Computed values

Formula, Symmetry, Case, Functional, Vacancy-induced Δμ_tot [μB]
Ag2MgSiS4, Pc, neutral S vacancy, r²SCAN+rVV10, 0.00